Computed values

With r2SCAN+rVV10, we obtain for a surface Y atom (bonded to 3 O and 4 F; 1.2 Å below the surface's top heavy atom; one of 5 alike) of bixbyite-phase Y$_2$O$_3$ (111) surface after fluorination (9.3 × 10¹⁴ F atoms/cm²) (remark: one of several forms of this termination) a smallest bonded Y–O distance of 2.16 Å, a maximum bond distance r$_{max}$(Y–O) of 2.27 Å, a smallest bonded Y–F distance of 2.32 Å and a maximum bond distance r$_{max}$(Y–F) of 2.45 Å.